## V₃N (No. 182), using the Co₃N cell parameters
MACE-MPA-0 (machine-learned potential) results
lowest optical phonon frequency at Γ (imaginary shown as negative): 19.82 cm-1

## GaAl₄N₂P₃ (No. 119)
r²SCAN results
lowest optical phonon frequency at Γ (imaginary shown as negative): 97.89 cm-1
κ_l,avg (300 K): 28.51 W/m·K
κ_L perpendicular to c at 300 K: 34.62 W/m·K
average lattice thermal conductivity of the isotopically pure crystal at 300 K: 28.93 W/m·K